First-principles data

Task: estimate the harmonic phonons in HSE06 (as a correction to r2SCAN's) result for P1 Pt1 Si1 (No. 14) (element: Pt).
Answer: per-axis RMS thermal displacement of Pt atoms at 0 K from HSE06 0.0261 Å and per-axis RMS thermal displacement of Pt atoms at 298 K from HSE06 0.052 Å